Within HSE06 on r2SCAN geometries, a Ga atom (bonded to 5 O; 3.49 Å from the defect) at interstitial H (charge -1; as H on metal; nearest metals Zn at 1.7 Å, Zn at 1.8 Å, Ga at 3.0 Å, Ga at 3.0 Å and Zn at 3.2 Å) in amorphous InGaZnO4 (remark: such values missed their lab check; a learned potential made the glass; usually not the lowest form at this charge) is found to have a ⁷¹Ga quadrupole coupling constant (C_Q) of 13.1 MHz.